Relaxed structures from a DFT study of the reaction N-InMe2* + N2H4 → N-InMe(NHNH2)* + CH4 (co-reactant's ligand exchange; following N-H* + InMe3 → N-InMe2* + CH4; the grafted In is bonded to one N and two NH2 of the surface) on β-Si3N4(0001) with 6.0 NH2 and 6.0 NH per nm²

They can include metastable forms, forms that only their symmetry keeps from distorting, and reference structures, such as a clean host or a free molecule. Many lattices were held, and may come from another functional. Learned potentials proposed many of the starting structures, and made any amorphous part.

A slab (2 C, 54 H, 1 In, 71 N and 45 Si atoms), relaxed in r2SCAN+rVV10 with the first 60 atoms held:
173
Lattice="13.1581 0 0 -6.5791 11.3953 0 0 0 25" pbc="T T F"
H 10.907 0.976 6
H 6.859 1.361 6
H 1.971 1.461 6
H 4.328 4.775 6
H 0.28 5.159 6
H 8.55 5.26 6
H -2.251 8.573 6
H 6.859 8.958 6
H 1.971 9.058 6
H 4.546 1.866 6.36
H -0.657 2.727 6.36
H 9.268 3.005 6.359
H -2.033 5.664 6.36
H 5.922 6.525 6.36
H 2.69 6.803 6.359
H 4.546 9.463 6.36
H -0.657 10.323 6.36
H -3.89 10.602 6.359
N 8.772 0 7.197
Si 10.487 0.212 7.197
Si 7.731 1.378 7.197
Si 1.52 2.207 7.197
N -0.203 2.392 7.197
N 4.609 2.426 7.197
N 8.752 2.779 7.197
N 2.193 3.798 7.197
Si 3.908 4.011 7.197
Si 1.152 5.177 7.197
Si 8.099 6.006 7.197
N -1.97 6.225 7.197
N 6.376 6.19 7.197
N 2.173 6.577 7.197
N -4.386 7.597 7.197
Si -2.672 7.809 7.197
Si 7.731 8.975 7.197
Si 1.52 9.804 7.197
N -0.203 9.989 7.197
N 4.609 10.023 7.197
N -4.406 10.375 7.197
N 4.386 0 8.649
N 10.985 1.02 8.649
N 1.97 1.372 8.649
N 6.782 1.406 8.649
Si 5.059 1.591 8.649
Si -1.152 2.42 8.649
Si 9.251 3.586 8.649
N -2.193 3.798 8.649
N 4.406 4.818 8.649
N 0.203 5.205 8.649
N 8.549 5.171 8.649
Si -1.52 5.39 8.649
Si 5.427 6.218 8.649
Si 2.672 7.384 8.649
N 4.386 7.597 8.649
N -2.173 8.617 8.649
N 1.97 8.969 8.649
N 6.782 9.003 8.649
Si 5.059 9.188 8.649
Si -1.152 10.017 8.649
Si -3.908 11.183 8.649
Si 10.491 0.195 10.099
Si 7.736 1.385 10.097
Si 1.505 2.208 10.097
N -0.219 2.392 10.088
N 4.615 2.41 10.095
N 8.75 2.792 10.091
N 2.195 3.797 10.131
Si 3.916 3.997 10.102
Si 1.162 5.189 10.098
Si 8.088 6.008 10.102
N -1.962 6.215 10.093
N 6.363 6.19 10.094
N 2.186 6.586 10.09
N -4.38 7.598 10.14
Si -2.657 7.807 10.111
Si 7.74 8.985 10.102
Si 1.497 9.802 10.1
N -0.227 9.991 10.112
N 4.625 10.01 10.094
N -4.396 10.387 10.096
N 2.19 11.394 10.126
N 1.946 1.374 11.55
Si -1.177 2.405 11.537
Si 9.236 3.597 11.55
N 0.212 5.215 11.548
Si -1.506 5.37 11.539
Si 2.671 7.406 11.547
N 1.966 8.975 11.537
N 10.987 0.998 11.55
N 6.789 1.418 11.554
Si 5.068 1.578 11.553
N 10.952 3.792 11.625
N 4.425 4.792 11.558
N 8.525 5.172 11.56
Si 5.419 6.207 11.555
N 4.392 7.596 11.643
N -2.159 8.597 11.583
N 6.804 9.014 11.561
Si 5.08 9.185 11.558
Si -1.128 10.006 11.627
Si -3.907 11.199 11.554
N -2.193 11.391 11.657
N -0.178 2.441 12.911
N 4.546 2.434 12.946
N 8.758 2.71 12.932
N -2.026 6.211 12.929
N 6.423 6.227 12.941
N 2.184 6.506 12.916
N 4.582 10.045 12.943
N -4.398 10.317 12.938
Si 10.488 0.217 13.018
Si 7.741 1.333 12.993
Si 1.507 2.222 12.995
Si 3.894 4.02 13.015
Si 1.145 5.158 13.006
Si 8.114 6.007 13.02
Si -2.674 7.784 13.014
Si 7.728 8.958 13.026
Si 1.517 9.789 13.011
N -0.159 10.024 13.015
N 2.192 3.796 13.169
N -4.378 7.596 13.198
N 2.204 11.38 13.17
H 4.056 1.803 13.587
H 9.544 2.631 13.58
H -0.518 3.105 13.606
H -2.454 5.575 13.602
H 2.943 6.459 13.597
H 6.086 6.917 13.615
H 4.095 9.413 13.587
H -3.722 10.418 13.69
H 6.018 2.097 14.343
N 2.218 8.929 14.339
N 10.929 1.125 14.425
N 2.003 1.392 14.404
N 4.34 4.917 14.421
N 0.149 5.082 14.419
N 8.66 5.154 14.431
N 6.733 8.891 14.433
H 11.919 1.31 14.528
N 6.75 1.391 14.453
H 8.315 4.205 14.52
H 5.319 5.145 14.539
H -0.556 5.794 14.54
H 1.909 7.976 14.468
N -2.099 8.499 14.52
H 6.02 9.6 14.542
H 1.644 0.464 14.571
H -1.195 8.099 14.763
In -0.842 10.712 14.967
H 7.356 1.669 15.235
H 2.179 9.433 15.213
H 10.538 0.753 15.29
H 2.042 1.93 15.257
H 3.927 4.589 15.284
H 0.65 4.899 15.278
H 8.51 5.677 15.286
H -2.74 8.303 15.283
H 7.21 8.691 15.302
H 9.672 2.68 15.783
H -3.551 10.906 15.813
C -2.596 11.324 16.131
H 3.878 1.01 16.222
N 8.966 2.445 16.478
C 0.446 10.047 16.643
H 1.46 10.456 16.61
H 0.535 8.958 16.721
H 8.84 3.252 17.085
H -2.361 10.914 17.119
N 9.464 1.308 17.199
H 8.67 0.807 17.581
H -0.025 10.406 17.566
H 10.063 1.585 17.972

A slab (2 C, 50 H, 1 In, 69 N and 45 Si atoms), relaxed in r2SCAN+rVV10 with the first 60 atoms held:
167
Lattice="13.1581 0 0 -6.5791 11.3953 0 0 0 25" pbc="T T F"
H 10.907 0.976 6
H 6.859 1.361 6
H 1.971 1.461 6
H 4.328 4.775 6
H 0.28 5.159 6
H 8.55 5.26 6
H -2.251 8.573 6
H 6.859 8.958 6
H 1.971 9.058 6
H 4.546 1.866 6.36
H -0.657 2.727 6.36
H 9.268 3.005 6.359
H -2.033 5.664 6.36
H 5.922 6.525 6.36
H 2.69 6.803 6.359
H 4.546 9.463 6.36
H -0.657 10.323 6.36
H -3.89 10.602 6.359
N 8.772 0 7.197
Si 10.487 0.212 7.197
Si 7.731 1.378 7.197
Si 1.52 2.207 7.197
N -0.203 2.392 7.197
N 4.609 2.426 7.197
N 8.752 2.779 7.197
N 2.193 3.798 7.197
Si 3.908 4.011 7.197
Si 1.152 5.177 7.197
Si 8.099 6.006 7.197
N -1.97 6.225 7.197
N 6.376 6.19 7.197
N 2.173 6.577 7.197
N -4.386 7.597 7.197
Si -2.672 7.809 7.197
Si 7.731 8.975 7.197
Si 1.52 9.804 7.197
N -0.203 9.989 7.197
N 4.609 10.023 7.197
N -4.406 10.375 7.197
N 4.386 0 8.649
N 10.985 1.02 8.649
N 1.97 1.372 8.649
N 6.782 1.406 8.649
Si 5.059 1.591 8.649
Si -1.152 2.42 8.649
Si 9.251 3.586 8.649
N -2.193 3.798 8.649
N 4.406 4.818 8.649
N 0.203 5.205 8.649
N 8.549 5.171 8.649
Si -1.52 5.39 8.649
Si 5.427 6.218 8.649
Si 2.672 7.384 8.649
N 4.386 7.597 8.649
N -2.173 8.617 8.649
N 1.97 8.969 8.649
N 6.782 9.003 8.649
Si 5.059 9.188 8.649
Si -1.152 10.017 8.649
Si -3.908 11.183 8.649
N 8.769 -0.001 10.125
Si 10.49 0.195 10.098
Si 7.736 1.386 10.097
Si 1.505 2.208 10.097
N -0.219 2.392 10.089
N 4.616 2.411 10.096
N 8.75 2.793 10.093
N 2.194 3.798 10.129
Si 3.916 3.998 10.102
Si 1.162 5.189 10.098
Si 8.087 6.007 10.102
N -1.962 6.215 10.092
N 6.363 6.19 10.094
N 2.186 6.586 10.09
N -4.381 7.597 10.137
Si -2.658 7.807 10.11
Si 7.74 8.985 10.102
Si 1.498 9.802 10.1
N -0.226 9.992 10.111
N 4.625 10.01 10.094
N -4.396 10.387 10.097
N 10.986 0.998 11.549
Si -1.178 2.406 11.538
N 0.212 5.215 11.547
Si -1.506 5.37 11.538
Si 2.672 7.405 11.546
N 1.968 8.976 11.536
N 1.947 1.376 11.55
N 6.789 1.417 11.555
Si 5.067 1.579 11.555
Si 9.235 3.598 11.553
N 10.952 3.792 11.625
N 4.424 4.792 11.558
N 8.524 5.173 11.561
Si 5.419 6.206 11.557
N 4.392 7.595 11.643
N -2.161 8.599 11.58
N 6.804 9.015 11.561
Si 5.081 9.184 11.558
Si -1.128 10.006 11.622
Si -3.907 11.2 11.554
N -2.193 11.391 11.657
N -0.18 2.439 12.913
N 8.755 2.712 12.939
N -2.026 6.212 12.926
N 6.423 6.225 12.942
N 2.184 6.508 12.916
N 4.581 10.045 12.943
N -4.4 10.32 12.939
Si 10.486 0.216 13.013
Si 7.743 1.333 12.99
Si 1.506 2.223 12.996
N 4.553 2.436 12.951
Si 3.895 4.02 13.017
Si 1.145 5.159 13.006
Si 8.114 6.008 13.023
Si -2.676 7.783 13.009
Si 7.727 8.961 13.027
Si 1.516 9.786 13.01
N -0.159 10.017 13.009
N 2.192 3.797 13.166
N -4.379 7.6 13.194
N 2.202 11.379 13.174
H 4.068 1.806 13.595
H 9.535 2.637 13.597
H -0.516 3.112 13.603
H -2.47 5.577 13.592
H 2.944 6.458 13.595
H 6.085 6.914 13.617
H 4.091 9.413 13.587
H -3.736 10.436 13.699
N 2.216 8.932 14.342
N 10.914 1.135 14.417
N 2.003 1.397 14.407
H 6.036 2.103 14.39
N 4.336 4.921 14.421
N 0.149 5.08 14.415
N 8.687 5.17 14.422
N 6.732 8.893 14.432
H 11.895 1.349 14.54
N 6.744 1.37 14.451
H 8.403 4.206 14.529
H -0.582 5.766 14.532
H 1.909 7.977 14.468
N -2.088 8.48 14.524
H 6.017 9.6 14.541
H 1.639 0.473 14.58
H 5.313 5.149 14.552
H -1.205 8.033 14.764
In -0.88 10.648 14.961
H 2.157 9.435 15.216
H 10.509 0.779 15.274
H 7.328 1.535 15.267
H 2.027 1.943 15.256
H 3.902 4.619 15.283
H 0.631 4.884 15.281
H 8.604 5.684 15.289
H -2.738 8.296 15.282
H 7.202 8.685 15.302
H -3.584 10.862 15.817
C -2.626 11.288 16.117
H 3.843 0.975 16.19
C 0.436 10.045 16.635
H 1.406 10.557 16.65
H 0.629 8.968 16.679
H -2.382 10.897 17.11
H -0.083 10.324 17.558

A slab (1 C, 50 H, 1 In, 71 N and 45 Si atoms), relaxed in r2SCAN+rVV10 with the first 60 atoms held:
168
Lattice="13.1581 0 0 -6.5791 11.3953 0 0 0 25" pbc="T T F"
H 10.907 0.976 6
H 6.859 1.361 6
H 1.971 1.461 6
H 4.328 4.775 6
H 0.28 5.159 6
H 8.55 5.26 6
H -2.251 8.573 6
H 6.859 8.958 6
H 1.971 9.058 6
H 4.546 1.866 6.36
H -0.657 2.727 6.36
H 9.268 3.005 6.359
H -2.033 5.664 6.36
H 5.922 6.525 6.36
H 2.69 6.803 6.359
H 4.546 9.463 6.36
H -0.657 10.323 6.36
H -3.89 10.602 6.359
N 8.772 0 7.197
Si 10.487 0.212 7.197
Si 7.731 1.378 7.197
Si 1.52 2.207 7.197
N -0.203 2.392 7.197
N 4.609 2.426 7.197
N 8.752 2.779 7.197
N 2.193 3.798 7.197
Si 3.908 4.011 7.197
Si 1.152 5.177 7.197
Si 8.099 6.006 7.197
N -1.97 6.225 7.197
N 6.376 6.19 7.197
N 2.173 6.577 7.197
N -4.386 7.597 7.197
Si -2.672 7.809 7.197
Si 7.731 8.975 7.197
Si 1.52 9.804 7.197
N -0.203 9.989 7.197
N 4.609 10.023 7.197
N -4.406 10.375 7.197
N 4.386 0 8.649
N 10.985 1.02 8.649
N 1.97 1.372 8.649
N 6.782 1.406 8.649
Si 5.059 1.591 8.649
Si -1.152 2.42 8.649
Si 9.251 3.586 8.649
N -2.193 3.798 8.649
N 4.406 4.818 8.649
N 0.203 5.205 8.649
N 8.549 5.171 8.649
Si -1.52 5.39 8.649
Si 5.427 6.218 8.649
Si 2.672 7.384 8.649
N 4.386 7.597 8.649
N -2.173 8.617 8.649
N 1.97 8.969 8.649
N 6.782 9.003 8.649
Si 5.059 9.188 8.649
Si -1.152 10.017 8.649
Si -3.908 11.183 8.649
N 8.772 0 10.126
Si 10.493 0.197 10.098
Si 7.739 1.386 10.095
Si 1.506 2.206 10.107
N -0.22 2.398 10.088
N 4.617 2.411 10.098
N 8.753 2.793 10.094
N 2.193 3.797 10.126
Si 3.912 3.997 10.102
Si 1.159 5.186 10.1
Si 8.084 6.008 10.101
N -1.959 6.22 10.097
N 6.36 6.185 10.097
N 2.188 6.581 10.089
N -4.383 7.597 10.129
Si -2.662 7.807 10.107
Si 7.74 8.985 10.1
Si 1.506 9.802 10.095
N -0.219 9.988 10.1
N 4.624 10.01 10.094
N -4.396 10.388 10.1
N 10.986 1.009 11.545
Si -1.183 2.425 11.533
Si 2.678 7.391 11.546
N 1.997 8.972 11.524
N 1.944 1.379 11.566
N 6.794 1.413 11.554
Si 5.072 1.576 11.552
Si 9.234 3.604 11.555
N 10.947 3.815 11.637
N 4.422 4.78 11.564
N 0.214 5.219 11.553
N 8.52 5.174 11.559
Si -1.502 5.396 11.559
Si 5.418 6.193 11.562
N 4.396 7.586 11.648
N -2.172 8.611 11.569
N 6.799 9.006 11.553
Si 5.08 9.177 11.553
Si -1.13 10.006 11.595
Si -3.909 11.203 11.56
N -2.189 11.391 11.651
N -0.203 2.453 12.91
N 8.751 2.716 12.941
N 2.179 6.507 12.922
N -0.123 10.008 12.948
N 4.591 10.048 12.939
N -4.393 10.307 12.933
Si 10.502 0.224 13.011
Si 7.751 1.327 12.984
Si 1.474 2.211 13.034
N 4.566 2.426 12.957
Si 3.89 4.004 13.024
Si 1.152 5.146 13.013
Si 8.107 6.004 13.019
N 6.413 6.203 12.954
N -2.001 6.264 12.956
Si -2.702 7.821 13.006
Si 7.718 8.963 13.019
Si 1.548 9.786 12.985
N 2.194 3.777 13.155
N 8.758 7.594 13.158
N 2.22 11.379 13.168
H 9.53 2.646 13.601
H -0.538 3.124 13.6
H -2.447 5.625 13.619
H 2.933 6.467 13.609
H 6.076 6.889 13.631
H 4.122 9.42 13.598
H 4.211 1.772 13.654
H -3.906 10.586 13.779
N 10.919 1.135 14.422
H 6.075 2.07 14.438
N 4.321 4.897 14.435
N 0.167 5.055 14.423
N 8.699 5.182 14.421
N 2.184 8.949 14.362
N 6.738 8.902 14.437
H 1.118 0.54 14.514
N 6.768 1.322 14.462
N 1.666 1.396 14.526
H 8.414 4.22 14.545
H 1.866 8 14.506
N -2.203 8.586 14.535
H 6.031 9.618 14.54
H 11.889 1.392 14.555
H 5.294 5.127 14.583
H -0.519 5.767 14.613
H 2.62 1.128 14.815
In -0.815 10.504 14.876
H -1.668 7.912 15.077
H -2.997 8.878 15.111
H 2.149 9.473 15.226
H 10.518 0.771 15.277
H 7.38 1.474 15.262
H 3.862 4.603 15.286
H 0.6 4.681 15.255
H 8.616 5.71 15.281
H 7.255 8.759 15.296
N 4.038 0.208 15.516
H 4.367 0.943 16.147
N -3.451 10.737 16.25
H -4.316 11.251 16.418
C 0.185 9.934 16.741
H 0.437 8.87 16.774
H 1.109 10.501 16.894
H -3.07 10.51 17.168
H -0.471 10.153 17.59

A slab (1 C, 50 H, 1 In, 71 N and 45 Si atoms), relaxed in r2SCAN+rVV10 with the first 60 atoms held:
168
Lattice="13.1581 0 0 -6.5791 11.3953 0 0 0 25" pbc="T T F"
H 10.907 0.976 6
H 6.859 1.361 6
H 1.971 1.461 6
H 4.328 4.775 6
H 0.28 5.159 6
H 8.55 5.26 6
H -2.251 8.573 6
H 6.859 8.958 6
H 1.971 9.058 6
H 4.546 1.866 6.36
H -0.657 2.727 6.36
H 9.268 3.005 6.359
H -2.033 5.664 6.36
H 5.922 6.525 6.36
H 2.69 6.803 6.359
H 4.546 9.463 6.36
H -0.657 10.323 6.36
H -3.89 10.602 6.359
N 8.772 0 7.197
Si 10.487 0.212 7.197
Si 7.731 1.378 7.197
Si 1.52 2.207 7.197
N -0.203 2.392 7.197
N 4.609 2.426 7.197
N 8.752 2.779 7.197
N 2.193 3.798 7.197
Si 3.908 4.011 7.197
Si 1.152 5.177 7.197
Si 8.099 6.006 7.197
N -1.97 6.225 7.197
N 6.376 6.19 7.197
N 2.173 6.577 7.197
N -4.386 7.597 7.197
Si -2.672 7.809 7.197
Si 7.731 8.975 7.197
Si 1.52 9.804 7.197
N -0.203 9.989 7.197
N 4.609 10.023 7.197
N -4.406 10.375 7.197
N 4.386 0 8.649
N 10.985 1.02 8.649
N 1.97 1.372 8.649
N 6.782 1.406 8.649
Si 5.059 1.591 8.649
Si -1.152 2.42 8.649
Si 9.251 3.586 8.649
N -2.193 3.798 8.649
N 4.406 4.818 8.649
N 0.203 5.205 8.649
N 8.549 5.171 8.649
Si -1.52 5.39 8.649
Si 5.427 6.218 8.649
Si 2.672 7.384 8.649
N 4.386 7.597 8.649
N -2.173 8.617 8.649
N 1.97 8.969 8.649
N 6.782 9.003 8.649
Si 5.059 9.188 8.649
Si -1.152 10.017 8.649
Si -3.908 11.183 8.649
N 8.773 0.002 10.129
Si 10.495 0.2 10.1
Si 7.74 1.388 10.096
Si 1.508 2.202 10.11
N -0.218 2.397 10.095
N 4.617 2.414 10.096
N 8.758 2.792 10.095
N 2.191 3.795 10.131
Si 3.912 3.999 10.102
Si 1.157 5.186 10.1
Si 8.084 6.007 10.099
N -1.96 6.223 10.097
N 6.359 6.181 10.096
N 2.185 6.581 10.088
N -4.384 7.594 10.123
Si -2.666 7.81 10.106
Si 7.736 8.98 10.096
Si 1.506 9.804 10.095
N -0.217 9.988 10.098
N 4.62 10.012 10.091
N -4.395 10.381 10.1
N 10.994 1.011 11.55
Si 5.072 1.579 11.55
Si -1.176 2.428 11.547
Si 2.674 7.396 11.543
N 1.994 8.975 11.524
N 6.784 8.975 11.536
Si 5.073 9.172 11.545
N 4.394 0 11.635
N 1.955 1.372 11.574
N 6.794 1.418 11.554
Si 9.237 3.603 11.557
N -2.206 3.819 11.647
N 4.419 4.783 11.562
N 0.209 5.228 11.554
N 8.519 5.171 11.555
Si -1.508 5.406 11.563
Si 5.417 6.196 11.559
N 4.389 7.584 11.642
N -2.187 8.627 11.567
Si -1.13 10.012 11.593
Si -3.903 11.184 11.566
N -0.188 2.471 12.931
N 8.753 2.717 12.944
N 2.179 6.52 12.925
N -0.127 10.011 12.948
N 4.586 10.044 12.93
N -4.407 10.316 12.949
Si 10.499 0.218 13.008
Si 7.749 1.33 12.987
Si 1.493 2.216 13.017
N 4.563 2.432 12.952
Si 3.89 4.011 13.022
Si 1.151 5.162 13.005
Si 8.104 6.01 13.01
N 6.408 6.201 12.954
N -2.007 6.282 12.959
Si -2.713 7.843 13.01
Si 7.711 8.966 13.001
Si 1.543 9.788 12.986
N 2.19 3.795 13.147
N 8.749 7.599 13.128
N 2.217 11.381 13.166
H 9.531 2.646 13.604
H -0.512 3.183 13.588
H -2.465 5.644 13.615
H 2.938 6.476 13.606
H 6.078 6.897 13.625
H 4.129 9.415 13.596
H 4.244 1.786 13.672
H -4.59 10.96 13.726
N 10.93 1.125 14.418
N 4.323 4.901 14.436
N 0.157 5.083 14.421
N 8.703 5.197 14.416
N 6.736 8.913 14.425
N 2.182 8.956 14.364
N 1.754 1.312 14.462
N 6.771 1.322 14.466
H 11.913 1.351 14.508
H 6.091 2.081 14.464
H 8.422 4.234 14.542
H -0.531 5.814 14.536
H 1.859 8.009 14.509
N -2.236 8.61 14.538
H 6.054 9.653 14.531
H 5.296 5.137 14.572
H 2.716 1.095 14.799
In -0.837 10.486 14.878
H -1.807 7.915 15.144
H -3.031 9.012 15.05
H 1.216 1.713 15.223
H 2.135 9.483 15.226
H 10.565 0.734 15.278
H 7.39 1.446 15.264
H 3.881 4.591 15.291
H 0.663 4.904 15.278
H 8.61 5.728 15.273
H 7.276 8.787 15.273
N 4.049 0.215 15.577
H -4.383 11.121 16.234
H 4.381 0.906 16.254
N -3.451 10.709 16.253
C 0.179 9.908 16.735
H 0.444 8.847 16.755
H 1.096 10.484 16.903
H -3.19 10.586 17.229
H -0.485 10.108 17.583

A slab (1 C, 50 H, 1 In, 71 N and 45 Si atoms), relaxed in r2SCAN+rVV10 with the first 60 atoms held:
168
Lattice="13.1581 0 0 -6.5791 11.3953 0 0 0 25" pbc="T T F"
H 10.907 0.976 6
H 6.859 1.361 6
H 1.971 1.461 6
H 4.328 4.775 6
H 0.28 5.159 6
H 8.55 5.26 6
H -2.251 8.573 6
H 6.859 8.958 6
H 1.971 9.058 6
H 4.546 1.866 6.36
H -0.657 2.727 6.36
H 9.268 3.005 6.359
H -2.033 5.664 6.36
H 5.922 6.525 6.36
H 2.69 6.803 6.359
H 4.546 9.463 6.36
H -0.657 10.323 6.36
H -3.89 10.602 6.359
N 8.772 0 7.197
Si 10.487 0.212 7.197
Si 7.731 1.378 7.197
Si 1.52 2.207 7.197
N -0.203 2.392 7.197
N 4.609 2.426 7.197
N 8.752 2.779 7.197
N 2.193 3.798 7.197
Si 3.908 4.011 7.197
Si 1.152 5.177 7.197
Si 8.099 6.006 7.197
N -1.97 6.225 7.197
N 6.376 6.19 7.197
N 2.173 6.577 7.197
N -4.386 7.597 7.197
Si -2.672 7.809 7.197
Si 7.731 8.975 7.197
Si 1.52 9.804 7.197
N -0.203 9.989 7.197
N 4.609 10.023 7.197
N -4.406 10.375 7.197
N 4.386 0 8.649
N 10.985 1.02 8.649
N 1.97 1.372 8.649
N 6.782 1.406 8.649
Si 5.059 1.591 8.649
Si -1.152 2.42 8.649
Si 9.251 3.586 8.649
N -2.193 3.798 8.649
N 4.406 4.818 8.649
N 0.203 5.205 8.649
N 8.549 5.171 8.649
Si -1.52 5.39 8.649
Si 5.427 6.218 8.649
Si 2.672 7.384 8.649
N 4.386 7.597 8.649
N -2.173 8.617 8.649
N 1.97 8.969 8.649
N 6.782 9.003 8.649
Si 5.059 9.188 8.649
Si -1.152 10.017 8.649
Si -3.908 11.183 8.649
N 8.773 0.001 10.127
Si 10.494 0.198 10.099
Si 7.739 1.386 10.096
Si 1.506 2.204 10.11
N -0.22 2.396 10.091
N 4.616 2.411 10.097
N 8.752 2.792 10.094
N 2.191 3.796 10.13
Si 3.911 3.998 10.102
Si 1.157 5.187 10.1
Si 8.084 6.007 10.101
N -1.964 6.219 10.094
N 6.36 6.184 10.096
N 2.187 6.581 10.088
N -4.383 7.595 10.128
Si -2.663 7.808 10.106
Si 7.739 8.983 10.099
Si 1.506 9.804 10.095
N -0.218 9.988 10.099
N 4.624 10.012 10.093
N -4.395 10.386 10.1
N 10.99 1.009 11.548
Si -1.183 2.427 11.539
N 0.206 5.23 11.55
Si 2.68 7.397 11.542
N 1.999 8.976 11.523
N 6.798 9.001 11.549
N 1.945 1.371 11.577
N 6.794 1.415 11.555
Si 5.072 1.578 11.552
Si 9.23 3.601 11.557
N 10.943 3.814 11.635
N 4.419 4.784 11.561
N 8.514 5.17 11.559
Si -1.511 5.396 11.554
Si 5.418 6.196 11.56
N 4.396 7.588 11.642
N -2.171 8.61 11.569
Si 5.081 9.178 11.55
Si -1.128 10.005 11.596
Si -3.904 11.192 11.561
N -2.186 11.392 11.648
N -0.197 2.485 12.913
N 8.749 2.712 12.947
N 2.181 6.518 12.92
N -0.12 10.006 12.947
N 4.591 10.046 12.933
N -4.388 10.302 12.93
Si 10.506 0.22 13.012
Si 7.747 1.324 12.989
Si 1.476 2.209 13.026
N 4.559 2.433 12.952
Si 3.881 4.012 13.018
Si 1.148 5.161 13.002
Si 8.101 6.005 13.018
N 6.407 6.205 12.955
N -2.016 6.257 12.951
Si -2.708 7.82 13.005
Si 7.715 8.967 13.018
Si 1.551 9.787 12.986
N 2.183 3.793 13.144
N 8.752 7.594 13.151
N 2.222 11.381 13.173
H 4.191 1.785 13.646
H 9.531 2.643 13.603
H -0.539 3.158 13.597
H -2.477 5.619 13.605
H 2.937 6.472 13.604
H 6.075 6.901 13.625
H 4.148 9.416 13.607
H -3.992 10.636 13.802
N 10.949 1.124 14.42
H 6.06 2.06 14.431
N 4.318 4.903 14.431
N 0.158 5.093 14.421
N 8.694 5.185 14.42
N 6.737 8.902 14.439
N 2.182 8.952 14.366
N 6.752 1.31 14.461
H 11.941 1.307 14.529
N 1.713 1.378 14.516
H 8.412 4.222 14.546
H -0.548 5.81 14.519
H 1.863 8.004 14.512
N -2.195 8.556 14.539
H 5.292 5.138 14.565
H 6.093 9.673 14.565
H 2.647 0.986 14.732
In -0.816 10.46 14.884
H -1.701 7.856 15.086
H -2.98 8.894 15.11
H 2.152 9.479 15.228
H 10.561 0.744 15.274
H 7.357 1.462 15.265
H 1.494 2.031 15.266
H 3.879 4.595 15.289
H 0.665 4.945 15.283
H 8.613 5.714 15.279
H 7.279 8.744 15.28
N 3.977 0.085 15.493
H 4.228 0.854 16.119
H -4.458 11.017 16.142
N -3.527 10.597 16.182
H 0.457 8.88 16.805
C 0.194 9.94 16.756
H 1.112 10.52 16.9
H -3.276 10.491 17.163
H -0.469 10.167 17.598
